the reaction CH3CH2I* → CH3CHI* + H* on Ru(0001) precovered with 4.9 I per nm², 1.02 nm² cell by harmonic transition-state theory on rev-vdW-DF2 (remark: this method missed its lab check on clean surfaces' barriers; any barrier to entering the layer is left out) -> log10 of the reaction probability per collision from the gas (300 °C, if the layer doesn't block it) -6.0
CH3CH2I* → C2H5* + I* on Rh(111) precovered with 6.0 Cl/nm², 1.01 nm² cell by harmonic transition-state theory on rev-vdW-DF2 (remark: this method missed its lab check on clean surfaces' barriers; any barrier to entering the layer is left out) -> log10 of the reaction probability per collision from the gas (300 °C, if the layer doesn't block it) -3.2
bond cleavage in NH3* yielding NH2* and H* on the (211) facet of Ir after preadsorption of 1.6 C5H4Et per nm², 1.82 nm² cell by harmonic transition-state theory on optB88-vdW//rev-vdW-DF2 (remark: the same calculation in rev-vdW-DF2 missed its lab check on clean surfaces' barriers; any barrier to entering the layer is left out) -> log10 of the reaction probability per collision from the gas (300 °C, if the layer doesn't block it) -0.2
the reaction CH3OH* → CH3* + OH* on Mo(321) precovered with 2.7 CH2CHCH2 per nm², 1.11 nm² cell by harmonic transition-state theory on r²SCAN+rVV10//rev-vdW-DF2 (remark: the same calculation in rev-vdW-DF2 missed its lab check on clean surfaces' barriers; a structure isn't fully relaxed; any barrier to entering the layer is left out) -> log10 of the reaction probability per collision from the gas (300 °C, if the layer doesn't block it) -0.6
reaction Co(iPr-amd)2* → Co(iPr-amd)* + iPr-amd* on Si-terminated CoSi2(111) precovered with 5.4 Cl per nm², 1.49 nm² cell, iPr-amd: N,N'-diisopropylacetamidinate by harmonic transition-state theory on rev-vdW-DF2 (remark: this method missed its lab check on clean surfaces' barriers; a lower path may have been missed; may be too fast, as any rise to the separated fragments isn't counted) -> log10 of the reaction probability per collision from the gas (300 °C, if the layer doesn't block it) -10.2
Si2H6 decomposition (Si2H6* → 2 SiH3*) on Si-terminated tetragonal MoSi2(112) predosed with 6.5 Br per nm², 1.24 nm² cell by harmonic transition-state theory on r²SCAN+rVV10//rev-vdW-DF2 (remark: the same calculation in rev-vdW-DF2 missed its lab check on clean surfaces' barriers; the layer has a lower arrangement that the search missed; the surface itself rearranges; DFT didn't follow the whole path) -> log10 of the reaction probability per collision from the gas (300 °C, if the layer doesn't block it) -17.2
reaction Ti(N(CH3)2)2Cl2* → Ti(N(CH3)2)Cl2* + N(CH3)2* on Si-terminated C54-TiSi2(111) precovered with 5.1 I per nm², 1.36 nm² cell by harmonic transition-state theory on RPBE//rev-vdW-DF2 (remark: the surface itself rearranges; any barrier to entering the layer is left out; only an estimate, as no saddle converged; may be too fast, as any rise to the separated fragments isn't counted) -> log10 of the reaction probability per collision from the gas (300 °C, if the layer doesn't block it) -28.2
the reaction SiF3N(CH3)2* → N(CH3)2* + SiF3* on Si-terminated PtSi(011) (axes b < a < c) by harmonic transition-state theory on r²SCAN+rVV10//rev-vdW-DF2 (remark: the same calculation in rev-vdW-DF2 missed its lab check on barriers) -> log10 of the reaction probability per collision from the gas (300 °C) -0.2